Computed values

We ran PBEsol on HSE06 geometries on a $\mathrm{K_{Al}}$ center in 2H-AlN (charge -1, spin 1/2, about Cs symmetry, nucleus: Al with 4 N at 1.87 to 1.91 Å, 1.91 Å from the atom with the most spin) (remark: the isotropic part lacks core polarization) and found that its ²⁷Al isotropic hyperfine coupling constant is -15.4 MHz and its ²⁷Al dipolar hyperfine coupling b (A$_{∥}$ = a$_{iso}$ + 2b) is 0.66 MHz.